Simulation summary

Q: What does DFT (r2SCAN) give for δ-uranic oxide?
A: The electrons per atom (filled shells, U 6d) is 1.6, the band centre from the valence band top (filled shells, U 6d) is -3.26 eV, the electrons per atom (filled shells, U 5f) is 2.4, the band centre from the valence band top (filled shells, U 5f) is -2.15 eV, the electrons per atom (filled shells, O 2p) is 4.4 and the band centre from the valence band top (filled shells, O 2p) is -2.24 eV.

Q: What does DFT (r2SCAN) give for HfMg6Y (Cmmm)?
A: The electrons per atom (filled shells, Y 4d) is 2.9, the band centre from the Fermi level (filled shells, Y 4d) is -1.12 eV, the electrons per atom (filled shells, Hf 5d) is 3.8 and the band centre from the Fermi level (filled shells, Hf 5d) is -1.01 eV.